r2SCAN ΔSCF on r2SCAN+rVV10 geometries predicts that a Br atom (bonded to 3 W of the surface; one of 2 alike) of reacted TiBr4 (split into Br2Ti (on W) and 2 × Br (on W)) on bare W(110) (coverage 0.88 per nm²) (remark: its lab check passed, but had no case like this; other products may be lower) has a Br 3d5/2 binding energy (referenced to the Fermi level, calibrated to one measured line) of 69.93 eV.

RPBE ΔSCF on r2SCAN+rVV10 geometries gives a Br atom (in BrSi; bonded to Si) of reacted SiBr4 (split into BrSi (on Co) and 3 × Br (on Co)) on clean Co(0001) surface (coverage 1.19 per nm²) (remark: its lab check passed, but had no case like this; other products may be lower) a Br 3d5/2 binding energy (referenced to the Fermi level, calibrated to one measured line) of 69.40 eV.